* Co3 Fe2 Ga1 [P$\bar{3}$m1]: r2SCAN meta-GGA log moment slope with log volume 0.34, hydrostatic bulk modulus 207 GPa
* Ni2 Pd1 Sc6 [Immm]: r2SCAN meta-GGA reflectance (450 nm) 50 %, reflectance (550 nm) 55 %, reflectance (633 nm) 55 %, reflectance (650 nm) 55 %
* AgUNbO6 [P-31c]: r2SCAN meta-GGA volume 14.3 Å³ per atom
* Ba2 O6 Pr1 Ru1 [Fm$\bar{3}$m]: r2SCAN meta-GGA (remark: 4f levels left out) energy above hull 0.0 meV/atom, density 6.50 g/cm³, net moment without 4f moments 0.00 μB per formula unit
* Ga1 Ir4 Mg1 Sc2 [P4/mmm]: r2SCAN meta-GGA electrons per atom (filled shells, Ga 4p) 2.4, band centre from the Fermi level (filled shells, Ga 4p) -3.88 eV
* Bi2 Ca1 [Cmcm]: r²SCAN+rVV10 elastic constant (C44) 22.9 GPa, elastic constant (C55) 30.2 GPa, elastic constant (C66) 13.1 GPa
* Bi1 C1 La4 Sb1 [Cmcm]: r²SCAN+rVV10 elastic constant (C44) 15.2 GPa, elastic constant (C55) 40.1 GPa, elastic constant (C66) 16.9 GPa
* In2 Sn7 [P$\bar{3}$1m]: r2SCAN meta-GGA volume 27.2 Å³ per atom
* K2BiF8 [C2/m]: r2SCAN meta-GGA energy above hull 76 meV/atom, cohesive energy 3.26 eV/atom, density 3.63 g/cm³, formation energy with spin-orbit coupling -2.210 eV/atom
* B3 Ce1 Cl1 H12 Li1 [I$\bar{4}$3m]: r²SCAN shifted to the HSE06 gap onset of direct absorption at 10 per μm 7.03 eV, direct absorption at 589 nm 0.00 per μm, efficiency of an ideal solar cell 0.5 μm thick by direct absorption 0.0 %
* Mo1 O3 [Pc]: r²SCAN shifted to the HSE06 gap refractive index at long wavelengths 2.34, electronic permittivity 5.49, refractive index at 589 nm 2.46, birefringence at long wavelengths 0.308, birefringence at 589 nm 0.356, Abbe number 16 [experiment: Mo1 O3 (Pnma): refractive index = 2.3, electronic permittivity = 5.31]
* Cs2 Ga3 [I4/mmm]: r²SCAN with spin–orbit coupling r2SCAN gap with the coupling 0.06 eV
* Rh1 Sr1 Zn11 [C2/m]: r2SCAN meta-GGA theoretical band gap 0.00 eV
* C$_{7}$H$_{14}$Br$_{2}$O$_{3}$ [Pmn2$_{1}$]: r²SCAN+rVV10 energy of formation -0.34 eV per atom
* Mg1 P1 Rb1 [P4/nmm]: r²SCAN+rVV10 energy above hull 0.0 meV/atom, cohesive energy 2.86 eV/atom, density 2.97 g/cm³
* Al2 Co1 Ta6 [P$\bar{6}$2m]: r2SCAN meta-GGA interband ε2 (3 eV) 18, interband ε2 (5 eV) 12
* Cl2 F2 Os1 [Cmmm]: r²SCAN+rVV10 mean Bader charge (Os) 1.84 e, mean Bader charge (Cl) -0.31 e, mean Bader charge (F) -0.61 e
* Ir1 Mg1 O6 Sr2 [Fm$\bar{3}$m]: r2SCAN meta-GGA mean Bader charge (Sr) 1.64 e, mean Bader charge (Mg) 1.77 e, mean Bader charge (Ir) 2.29 e, mean Bader charge (O) -1.22 e
* Sr2HfCl8 [C2/m]: HSE06 hybrid DFT theoretical band gap 5.11 eV
* As2 H4 N1 O7 Sc1 [P2$_{1}$/c]: r2SCAN meta-GGA theoretical least direct gap 4.73 eV
* NaMnTiS3 [P-1]: r2SCAN meta-GGA effective density of valence states at 300 K 3.6e+20 per cm³, distance to the next valence band of its spin 0.10 eV, distance to the valence top of the other spin 0.08 eV
* Ag1 Al3 Ca3 Ge2 [P$\bar{6}$2m]: r2SCAN meta-GGA resistivity times mean free path along worst axis 43.6 ×10⁻¹⁶ Ω m²
* Ge1 Na3 Te3 [P2$_{1}$/c]: r²SCAN with spin–orbit coupling valence spin splitting 0.00 meV, valence spin splitting coefficient α 0.00 eV Å, conduction spin splitting 0.00 meV, conduction spin splitting coefficient α 0.00 eV Å
* C8H16Au2N8Ni [C2/m]: r²SCAN+rVV10 field gradient Vzz (Ni) 6.55 ×10²¹ V/m², field gradient's asymmetry (Ni) 0.04, quadrupole coupling size (Ni) 25.7 MHz, highest NQR line (Ni) 12.8 MHz
* Ca1 In15 Sn4 [P4/mmm]: r2SCAN meta-GGA width of hyperbolic range 0.00 eV, mean interband ε2 from 800 to 2500 nm 87
* Ir1 Rh1 Y1 Zr1 [P4mm]: r2SCAN meta-GGA mean Bader charge (Y) 1.64 e, mean Bader charge (Zr) 1.72 e, mean Bader charge (Rh) -1.56 e, mean Bader charge (Ir) -1.80 e
* Al5 Ir2 Sr1 [Immm]: r2SCAN meta-GGA states at the Fermi level 0.41 per eV per atom
* Ni5 P3 Y1 [Cmcm]: r2SCAN meta-GGA reflectance (450 nm) 42 %, reflectance (550 nm) 52 %, reflectance (633 nm) 52 %, reflectance (650 nm) 52 %
* Cu1 O8 P2 Te1 [P2$_{1}$/m]: r2SCAN meta-GGA electron density of states mass 9.1 m_e, effective density of conduction states at 300 K 6.9e+20 per cm³, distance to the next conduction band of its spin 0.06 eV, hole mass 4.2 m_e, hole density of states mass 6.3 m_e, effective density of valence states at 300 K 4e+20 per cm³
* As1 Cu12 S16 Sb3 [Amm2]: r2SCAN meta-GGA elastic constant (C44) 43.1 GPa, elastic constant (C55) 43.2 GPa, elastic constant (C66) 19.5 GPa
* Ga1 Ni1 Pt4 [Cmmm]: r2SCAN meta-GGA site moments (Ni) 0.94 μB
* As1 Fe1 Ni6 [P4/mmm]: r2SCAN meta-GGA absorption of a small sphere in water (400 to 700 nm) 14 μm²/μm³, absorption of a small sphere in water (700 to 1350 nm) 3.0 μm²/μm³